{"formula": "CHCCH* → CHC* + CH* on Ir(100)", "xc": "optB88-vdW//rev-vdW-DF2", "remark": "the same calculation in rev-vdW-DF2 missed its lab check", "activation energy from the adsorbed reactant [eV]": 1.04}
{"formula": "reaction Al(hfac)Cl2* → AlCl2* + hfac* on Al/Cu-terminated η2-CuAl(001) (axes b < c < a)", "case": "hfac: hexafluoroacetylacetonate", "xc": "rev-vdW-DF2", "remark": "this method missed its lab check", "activation energy from the adsorbed reactant [eV]": 1.51, "transition-state level on the energy profile, with the gas-phase reactant as zero [eV]": -1.63}
{"formula": "Mo(CH2CHCHCH2)(CH2CHCCH2)* → Mo(CH2CHCHCH2)* + CH2CHCCH2* on Mo(110)", "xc": "r2SCAN+rVV10//rev-vdW-DF2", "remark": "the same calculation in rev-vdW-DF2 missed its lab check", "activation energy from the adsorbed reactant [eV]": 0.86}
{"formula": "reaction Al(EtCp)Cl2* → Al(EtCp)Cl* + Cl* on Al/Ru-terminated RuAl(110)", "xc": "rev-vdW-DF2", "remark": "this method missed its lab check; an adsorbate's ring lies on the surface, and has nearly left its metal", "activation energy from the adsorbed reactant [eV]": 0.41}
{"formula": "the reaction H2* → 2 H* on Al-terminated Al3Ta(110) precovered with 21.5 H per nm²", "case": "1.4 nm² cell", "xc": "RPBE//rev-vdW-DF2", "remark": "the barrier may be too high, as the path starts above the reactants' lowest state; the layer rearranges into a higher form than its reference, and a lower one may exist; the layer is metastable", "activation energy from the adsorbed reactant [eV]": 1.49, "transition-state level on the energy profile, with the gas-phase reactant as zero [eV]": 1.51, "ETS(covered) − ETS(clean), both relative to the gas phase [eV]": 0.43}
{"formula": "SiHCl3(ads) → SiHCl2(ads) + Cl(ads) on Si-terminated PtSi(011), axes b < a < c, at an Si precoverage of 15.8 nm⁻²", "case": "1.58 nm² surface supercell", "xc": "optB88-vdW//rev-vdW-DF2", "remark": "the same calculation in rev-vdW-DF2 missed its lab check on clean surfaces' barriers; the search may have missed a lower arrangement of the layer; the saddle is mainly another motion than the bond's breaking", "activation energy from the adsorbed reactant [eV]": 0.48, "transition-state level on the energy profile, with the gas-phase reactant as zero [eV]": -0.05}
{"formula": "(CH3)3CNH2* dissociation to CH3C(CH2)(CH3)NH2* and H* on Rh(111) with 1.9 preadsorbed methylcyclopentadienyl groups per nm²", "case": "1.57 nm² surface supercell", "xc": "optB88-vdW//rev-vdW-DF2", "remark": "the same calculation in rev-vdW-DF2 missed its lab check on clean surfaces' barriers", "activation energy from the adsorbed reactant [eV]": 0.96}
{"formula": "reaction Ni(CH2CHCH2)2* → Ni(CH2CHCH2)(CH2CHCH)* + H* on Ni-terminated δ-Ni2Si(100) (axes b < a < c) precovered with 7.6 H per nm²", "case": "1.05 nm² surface supercell", "xc": "optB88-vdW//rev-vdW-DF2", "remark": "the same calculation in rev-vdW-DF2 missed its lab check on clean surfaces' barriers; the layer rearranges into a higher form than its reference, and a lower one may exist", "activation energy from the adsorbed reactant [eV]": 1.00, "transition-state level on the energy profile, with the gas-phase reactant as zero [eV]": -1.44}